C₆H₅CuN₄O₂S (#14) by r²SCAN+rVV10 → energy separation ΔE to the next valence band 0.00 eV
NbO₂ (#2) by DFT-r2SCAN → C11 244 GPa, C12 119 GPa, C13 121 GPa, C22 172 GPa, C23 98.9 GPa, C33 275 GPa
CuNiAs₂ (#164) by DFT-r2SCAN → Fermi-level DOS projected onto Ni 3d orbitals (per eV per Ni atom) 0.32, Fermi-level DOS projected onto Cu 3d orbitals (per eV per Cu atom) 0.13, Fermi-level DOS projected onto As 4s orbitals (per eV per As atom) 0.048, Fermi-level DOS projected onto As 4p orbitals (per eV per As atom) 0.35
Sn₂NiLa₅ (#55) by DFT-r2SCAN → heat of formation -0.6 eV atom⁻¹
Np₃PaCs₄S₁₂ (#229) by r²SCAN+rVV10 → DOS at the Fermi level 0.21 per eV per atom
Ba3GaAs3 (Cmce) by r²SCAN + SOC → spin splitting of the valence band 0.00 meV, valence-band spin-splitting coefficient α 0.00 eV Å, spin splitting of the conduction band 0.00 meV, k-linear conduction-band spin-splitting coefficient 0.00 eV Å
FeHg₂RbF₈ (#2) by r²SCAN+U → heat of formation -2.2 eV atom⁻¹
NiCs₂SF₆ (#139) by r²SCAN+U → hull distance 178 meV atom⁻¹, ρ 4.44 g/cm3
Cs2Pt3USe6 (Fmmm) by r²SCAN+rVV10 → electron DOS effective mass 2.2 m₀, electron effective density of states (Nc) at 300 K 8e+19 per cm³, energy difference from the first conduction band to the next with the same spin 0.06 eV, energy separation to the opposite-spin conduction band minimum 0.62 eV, hole mass 4.1 m₀, valence-band density-of-states effective mass 2.1 m₀
PtEu₂BaO₅ (#117), Eu-151 Mossbauer data by DFT-r2SCAN → Eu isomer shift relative to EuF₃ -1.3 mm/s
Zn₂Ni₃Ca (#191) by DFT-r2SCAN → real part of the relative permittivity at 633 nm -9.5, optical dielectric constant (imaginary part, 633 nm) 14
IrBa₂N (#123) by r²SCAN+rVV10 → density of states at the Fermi level with spin-orbit coupling 0.71 per eV per atom
Y3Mg3IrPt2 (P-62m) by DFT-r2SCAN → average net Bader charge per Y atom 1.67 e, average net Bader charge per Mg atom 1.45 e, average net Bader charge per Ir atom -3.77 e, average net Bader charge per Pt atom -2.79 e
Ti3Mn2Ir (P4/mmm) by DFT-r2SCAN → bulk modulus 174 GPa
Ba3Cr2H12 (P-3m1) by DFT-r2SCAN → heat of formation -0.4 eV atom⁻¹
TiFeMgO₄ (#91) by r²SCAN+U → valence-band hole effective mass within the ab plane 34 m₀, hole effective mass along the c axis 14 m₀